Relaxed structures from a DFT study of In at the Σ19 (331)[1-10] symmetric tilt grain boundary in fcc Cu

They can include metastable forms and reference structures, such as a clean host or a free molecule. Learned potentials proposed many of the starting structures, and made any amorphous part.

A slab (Cu223In), relaxed in r2SCAN with the first 40 atoms held:
224
Lattice="10.1135 0 0 5.0567 11.0209 0 0 0 35.09" pbc="T T F"
Cu 2.552 3.727 16.193
Cu 5.08 3.727 16.193
Cu 7.609 3.727 16.193
Cu 10.136 3.727 16.193
Cu 6.344 9.017 16.222
Cu 8.873 9.017 16.222
Cu 11.401 9.017 16.222
Cu 13.929 9.017 16.222
Cu 5.08 7.002 16.866
Cu 7.609 7.002 16.866
Cu 10.136 7.002 16.866
Cu 12.665 7.002 16.866
Cu 1.288 1.802 16.977
Cu 3.816 1.802 16.977
Cu 6.344 1.802 16.977
Cu 8.873 1.802 16.977
Cu 3.816 5.092 17.889
Cu 6.344 5.092 17.889
Cu 8.873 5.092 17.889
Cu 11.401 5.092 17.889
Cu 6.344 10.6 18.014
Cu 8.873 10.6 18.014
Cu 11.401 10.6 18.014
Cu 13.929 10.6 18.014
Cu 3.816 7.354 18.901
Cu 6.344 7.354 18.901
Cu 8.873 7.354 18.901
Cu 11.401 7.354 18.901
Cu 2.552 1.525 19.023
Cu 5.08 1.525 19.023
Cu 7.609 1.525 19.023
Cu 10.136 1.525 19.023
Cu 3.816 3.534 19.698
Cu 6.344 3.534 19.698
Cu 8.873 3.534 19.698
Cu 11.401 3.534 19.698
Cu 5.08 9.261 19.727
Cu 7.609 9.261 19.727
Cu 10.136 9.261 19.727
Cu 12.665 9.261 19.727
Cu 1.292 0.406 6.471
Cu 3.821 0.406 6.471
Cu 6.349 0.406 6.471
Cu 8.877 0.406 6.471
Cu 5.086 5.935 6.475
Cu 7.614 5.934 6.475
Cu 10.142 5.935 6.474
Cu 12.67 5.935 6.474
Cu 3.821 3.914 7.165
Cu 6.35 3.914 7.166
Cu 8.878 3.914 7.165
Cu 11.406 3.914 7.165
Cu 5.085 9.421 7.18
Cu 7.613 9.421 7.181
Cu 10.142 9.421 7.181
Cu 12.67 9.421 7.181
Cu 2.556 1.915 7.946
Cu 5.084 1.915 7.945
Cu 7.612 1.915 7.945
Cu 10.141 1.915 7.946
Cu 3.82 7.436 7.968
Cu 6.348 7.436 7.968
Cu 8.877 7.436 7.968
Cu 11.405 7.436 7.968
Cu 2.555 5.366 8.825
Cu 5.083 5.365 8.826
Cu 7.612 5.366 8.826
Cu 10.14 5.366 8.825
Cu 6.347 10.882 8.837
Cu 8.876 10.882 8.838
Cu 11.404 10.882 8.838
Cu 13.932 10.882 8.838
Cu 3.818 3.309 9.616
Cu 6.347 3.309 9.617
Cu 8.875 3.309 9.616
Cu 11.403 3.309 9.616
Cu 5.082 8.852 9.645
Cu 7.611 8.852 9.646
Cu 10.139 8.852 9.646
Cu 12.667 8.852 9.646
Cu 3.818 6.822 10.445
Cu 6.347 6.822 10.445
Cu 8.875 6.822 10.445
Cu 11.404 6.822 10.445
Cu 2.554 1.295 10.457
Cu 5.083 1.295 10.456
Cu 7.611 1.295 10.456
Cu 10.139 1.295 10.457
Cu 2.554 4.756 11.241
Cu 5.082 4.756 11.241
Cu 7.611 4.757 11.241
Cu 10.139 4.757 11.241
Cu 6.347 10.309 11.304
Cu 8.875 10.309 11.305
Cu 11.404 10.309 11.305
Cu 13.932 10.309 11.305
Cu 1.29 2.721 12.087
Cu 3.818 2.721 12.087
Cu 6.346 2.72 12.088
Cu 8.875 2.721 12.087
Cu 5.082 8.291 12.099
Cu 7.611 8.291 12.099
Cu 10.139 8.291 12.1
Cu 12.667 8.291 12.1
Cu 3.818 6.218 12.858
Cu 6.346 6.218 12.858
Cu 8.874 6.218 12.858
Cu 11.403 6.218 12.858
Cu 2.553 0.716 12.972
Cu 5.082 0.716 12.972
Cu 7.611 0.716 12.971
Cu 10.139 0.716 12.972
Cu 2.554 4.171 13.688
Cu 5.082 4.171 13.688
Cu 7.611 4.171 13.688
Cu 10.139 4.171 13.688
Cu 6.346 9.751 13.807
Cu 8.874 9.752 13.808
Cu 11.403 9.752 13.808
Cu 13.932 9.752 13.807
Cu 5.084 7.679 14.487
Cu 7.612 7.679 14.487
Cu 10.141 7.679 14.487
Cu 12.669 7.679 14.487
Cu 1.291 2.16 14.575
Cu 3.82 2.159 14.575
Cu 6.348 2.159 14.575
Cu 8.876 2.16 14.575
Cu 3.818 5.635 15.271
Cu 6.347 5.635 15.271
Cu 8.875 5.635 15.271
Cu 11.403 5.635 15.271
Cu 2.553 0.103 15.592
Cu 5.082 0.103 15.591
Cu 7.61 0.103 15.591
Cu 10.138 0.103 15.591
Cu 5.081 5.648 20.297
Cu 7.609 5.648 20.297
Cu 10.137 5.649 20.298
Cu 12.666 5.649 20.298
Cu 1.289 0.158 20.629
Cu 3.817 0.157 20.627
Cu 6.345 0.157 20.625
Cu 8.874 0.157 20.626
Cu 3.815 7.696 21.318
Cu 6.343 7.695 21.318
Cu 8.871 7.695 21.319
Cu 11.4 7.696 21.318
Cu 2.551 2.19 21.416
Cu 5.079 2.191 21.416
Cu 7.609 2.191 21.416
Cu 10.137 2.19 21.415
Cu 3.813 4.267 22.094
Cu 6.343 4.268 22.093
Cu 8.872 4.268 22.093
Cu 11.399 4.268 22.094
Cu 5.079 9.711 22.216
Cu 7.606 9.71 22.216
Cu 10.135 9.709 22.214
Cu 12.664 9.709 22.213
Cu 5.078 6.256 22.916
Cu 7.606 6.256 22.917
Cu 10.136 6.256 22.917
Cu 12.663 6.256 22.917
Cu 3.814 0.733 23.045
Cu 6.343 0.732 23.043
Cu 8.872 0.733 23.045
Cu 1.286 0.734 23.052
Cu 2.551 2.8 23.803
Cu 5.079 2.803 23.802
Cu 7.609 2.803 23.802
Cu 10.138 2.8 23.803
Cu 3.816 8.258 23.812
Cu 6.344 8.256 23.811
Cu 8.871 8.258 23.812
Cu 11.401 8.258 23.813
Cu 3.816 4.829 24.581
Cu 6.343 4.828 24.585
Cu 8.871 4.829 24.581
Cu 11.4 4.826 24.583
Cu 5.08 10.3 24.665
Cu 7.607 10.299 24.666
Cu 10.135 10.299 24.663
Cu 12.664 10.299 24.663
Cu 5.078 6.818 25.432
Cu 7.61 6.819 25.433
Cu 10.138 6.817 25.43
Cu 12.664 6.816 25.43
Cu 1.287 1.338 25.491
Cu 3.812 1.333 25.462
Cu 6.344 1.331 25.456
Cu 8.877 1.334 25.461
Cu 2.546 3.383 26.226
Cu 5.076 3.388 26.227
Cu 7.61 3.387 26.228
Cu 10.14 3.383 26.227
Cu 6.344 8.844 26.258
Cu 8.878 8.839 26.26
Cu 11.401 8.843 26.261
Cu 13.923 8.839 26.259
Cu 3.813 5.422 27.101
Cu 6.344 5.433 27.099
Cu 8.875 5.422 27.101
Cu 11.4 5.416 27.097
Cu 5.051 10.91 27.114
Cu 7.64 10.91 27.114
Cu 10.149 10.928 27.133
Cu 12.654 10.928 27.132
Cu 3.847 1.925 27.9
Cu 6.344 1.929 27.888
Cu 8.842 1.925 27.9
Cu 5.085 7.407 27.913
Cu 7.605 7.407 27.914
Cu 10.137 7.388 27.914
Cu 12.666 7.388 27.913
Cu 2.56 3.941 28.607
Cu 5.088 3.945 28.595
Cu 7.602 3.945 28.595
Cu 10.129 3.94 28.606
Cu 8.883 9.408 28.615
Cu 11.403 9.402 28.609
Cu 13.923 9.407 28.614
Cu 6.347 9.453 28.614
In 1.287 1.603 28.684

A slab (Cu224In), relaxed in r2SCAN with the first 40 atoms held:
225
Lattice="10.1135 0 0 5.0567 11.0209 0 0 0 35.09" pbc="T T F"
Cu 2.552 3.727 16.193
Cu 5.08 3.727 16.193
Cu 7.609 3.727 16.193
Cu 10.136 3.727 16.193
Cu 6.344 9.017 16.222
Cu 8.873 9.017 16.222
Cu 11.401 9.017 16.222
Cu 13.929 9.017 16.222
Cu 5.08 7.002 16.866
Cu 7.609 7.002 16.866
Cu 10.136 7.002 16.866
Cu 12.665 7.002 16.866
Cu 1.288 1.802 16.977
Cu 3.816 1.802 16.977
Cu 6.344 1.802 16.977
Cu 8.873 1.802 16.977
Cu 3.816 5.092 17.889
Cu 6.344 5.092 17.889
Cu 8.873 5.092 17.889
Cu 11.401 5.092 17.889
Cu 6.344 10.6 18.014
Cu 8.873 10.6 18.014
Cu 11.401 10.6 18.014
Cu 13.929 10.6 18.014
Cu 3.816 7.354 18.901
Cu 6.344 7.354 18.901
Cu 8.873 7.354 18.901
Cu 11.401 7.354 18.901
Cu 2.552 1.525 19.023
Cu 5.08 1.525 19.023
Cu 7.609 1.525 19.023
Cu 10.136 1.525 19.023
Cu 3.816 3.534 19.698
Cu 6.344 3.534 19.698
Cu 8.873 3.534 19.698
Cu 11.401 3.534 19.698
Cu 5.08 9.261 19.727
Cu 7.609 9.261 19.727
Cu 10.136 9.261 19.727
Cu 12.665 9.261 19.727
In 11.406 8.027 5.319
Cu 6.349 0.385 6.45
Cu 10.142 5.908 6.427
Cu 12.668 5.908 6.428
Cu 1.292 0.412 6.47
Cu 3.809 0.416 6.463
Cu 8.888 0.415 6.464
Cu 5.082 5.923 6.462
Cu 7.616 5.923 6.462
Cu 3.823 3.903 7.161
Cu 6.349 3.906 7.159
Cu 8.874 3.903 7.161
Cu 11.405 3.897 7.162
Cu 5.089 9.425 7.18
Cu 7.607 9.425 7.18
Cu 10.119 9.449 7.188
Cu 12.691 9.449 7.189
Cu 5.09 1.905 7.94
Cu 7.606 1.904 7.94
Cu 2.556 1.914 7.95
Cu 10.138 1.913 7.951
Cu 3.819 7.427 7.958
Cu 6.347 7.429 7.96
Cu 8.875 7.427 7.959
Cu 11.403 7.415 8.033
Cu 2.554 5.357 8.813
Cu 5.081 5.363 8.816
Cu 7.612 5.363 8.816
Cu 10.138 5.357 8.812
Cu 6.346 10.884 8.84
Cu 8.871 10.89 8.843
Cu 13.935 10.891 8.845
Cu 11.403 10.89 8.853
Cu 3.819 3.307 9.613
Cu 6.346 3.308 9.613
Cu 8.872 3.307 9.613
Cu 11.402 3.309 9.615
Cu 7.611 8.85 9.64
Cu 5.08 8.85 9.639
Cu 10.136 8.858 9.646
Cu 12.668 8.859 9.646
Cu 3.817 6.818 10.441
Cu 6.346 6.82 10.437
Cu 8.874 6.818 10.442
Cu 2.551 1.298 10.462
Cu 5.08 1.299 10.462
Cu 7.613 1.299 10.462
Cu 10.141 1.298 10.462
Cu 11.402 6.812 10.463
Cu 2.554 4.756 11.239
Cu 5.082 4.757 11.237
Cu 7.61 4.757 11.237
Cu 10.138 4.755 11.238
Cu 6.346 10.306 11.304
Cu 8.874 10.309 11.306
Cu 11.403 10.311 11.313
Cu 13.932 10.309 11.307
Cu 1.288 2.724 12.089
Cu 3.816 2.724 12.088
Cu 6.346 2.722 12.088
Cu 8.875 2.723 12.088
Cu 5.083 8.289 12.096
Cu 7.609 8.288 12.095
Cu 10.139 8.289 12.094
Cu 12.666 8.289 12.095
Cu 3.818 6.217 12.858
Cu 6.346 6.218 12.854
Cu 8.874 6.217 12.859
Cu 11.402 6.213 12.869
Cu 2.553 0.717 12.972
Cu 5.081 0.718 12.974
Cu 7.61 0.718 12.975
Cu 10.138 0.717 12.972
Cu 2.554 4.172 13.689
Cu 5.083 4.173 13.686
Cu 7.611 4.173 13.687
Cu 10.139 4.172 13.689
Cu 8.875 9.749 13.805
Cu 11.403 9.75 13.807
Cu 13.932 9.749 13.803
Cu 6.347 9.751 13.807
Cu 5.085 7.678 14.486
Cu 7.612 7.679 14.486
Cu 10.141 7.679 14.485
Cu 12.669 7.679 14.484
Cu 1.292 2.16 14.575
Cu 3.82 2.161 14.575
Cu 6.349 2.162 14.576
Cu 8.877 2.161 14.576
Cu 3.819 5.636 15.273
Cu 6.347 5.636 15.27
Cu 8.875 5.635 15.273
Cu 11.403 5.633 15.278
Cu 2.554 0.102 15.591
Cu 5.082 0.103 15.589
Cu 7.611 0.103 15.59
Cu 10.138 0.103 15.59
Cu 5.08 5.648 20.298
Cu 7.609 5.648 20.298
Cu 10.137 5.648 20.3
Cu 12.665 5.649 20.3
Cu 1.288 0.157 20.624
Cu 3.817 0.157 20.624
Cu 6.345 0.157 20.623
Cu 8.874 0.157 20.625
Cu 3.814 7.694 21.319
Cu 6.342 7.695 21.319
Cu 8.871 7.694 21.319
Cu 11.399 7.694 21.319
Cu 2.55 2.191 21.416
Cu 5.079 2.192 21.415
Cu 7.607 2.192 21.416
Cu 10.136 2.192 21.416
Cu 3.814 4.269 22.095
Cu 6.342 4.269 22.095
Cu 8.87 4.269 22.095
Cu 11.399 4.269 22.095
Cu 5.078 9.71 22.215
Cu 7.607 9.71 22.215
Cu 10.135 9.709 22.215
Cu 12.663 9.71 22.215
Cu 5.079 6.257 22.919
Cu 7.607 6.257 22.919
Cu 10.135 6.257 22.921
Cu 12.663 6.257 22.921
Cu 1.286 0.733 23.041
Cu 3.814 0.733 23.041
Cu 6.343 0.733 23.041
Cu 8.871 0.733 23.041
Cu 2.552 2.803 23.803
Cu 5.08 2.803 23.803
Cu 7.608 2.803 23.804
Cu 10.137 2.803 23.804
Cu 3.815 8.259 23.814
Cu 6.344 8.259 23.814
Cu 8.872 8.259 23.814
Cu 11.4 8.259 23.814
Cu 3.815 4.83 24.587
Cu 6.343 4.83 24.587
Cu 8.871 4.83 24.587
Cu 11.4 4.83 24.587
Cu 5.079 10.301 24.664
Cu 7.607 10.301 24.664
Cu 10.136 10.301 24.664
Cu 12.664 10.301 24.664
Cu 5.08 6.823 25.435
Cu 7.608 6.823 25.435
Cu 10.137 6.823 25.436
Cu 12.664 6.823 25.436
Cu 1.288 1.327 25.457
Cu 3.816 1.327 25.458
Cu 6.344 1.327 25.457
Cu 8.873 1.327 25.457
Cu 2.551 3.383 26.228
Cu 5.079 3.383 26.228
Cu 7.608 3.383 26.228
Cu 10.136 3.383 26.228
Cu 6.344 8.855 26.262
Cu 8.872 8.855 26.262
Cu 11.401 8.855 26.263
Cu 13.929 8.855 26.263
Cu 3.816 5.426 27.104
Cu 6.344 5.426 27.104
Cu 8.872 5.426 27.104
Cu 11.401 5.426 27.104
Cu 5.081 10.936 27.14
Cu 7.609 10.936 27.14
Cu 10.138 10.936 27.14
Cu 12.666 10.936 27.141
Cu 1.288 1.922 27.894
Cu 3.816 1.922 27.895
Cu 6.345 1.922 27.894
Cu 8.873 1.922 27.894
Cu 5.08 7.402 27.91
Cu 7.609 7.402 27.91
Cu 10.137 7.402 27.911
Cu 12.666 7.402 27.911
Cu 2.552 3.932 28.594
Cu 5.081 3.932 28.594
Cu 7.609 3.932 28.594
Cu 10.137 3.932 28.594
Cu 6.346 9.417 28.613
Cu 8.875 9.417 28.613
Cu 11.403 9.417 28.614
Cu 13.931 9.417 28.613
